Computed values

- amorphous SiO2 film surface with an areal OH density of 4.1/nm², reaction O-H* + MoOF4 → O-MoF4(OH)*, 1.45 nm² cell: optB88-vdW//r2SCAN+rVV10 (remark: r2SCAN+rVV10 missed its lab check on barriers; one patch of a glass that a learned potential made; the slab has a lower form) activation barrier from the adsorbed state 0.67 eV, ETS relative to the separated reactants -0.31 eV
- otherwise H-covered Si(110), reaction GeH3SiH3(g) → GeH2SiH3* + H* (dissociative adsorption) at two bonded surface atoms (bare Si and bare Si), 1.25 nm² cell: HSE06-D3(BJ)//r2SCAN+rVV10 with a CCSD(T) cluster correction (remark: r2SCAN+rVV10 missed its lab check on barriers) activation energy from the adsorbed state 0.43 eV, TS energy relative to isolated reactants -0.08 eV, Ea (reverse) 2.59 eV, largest energy rise from any state to any later state along the reaction coordinate 0.43 eV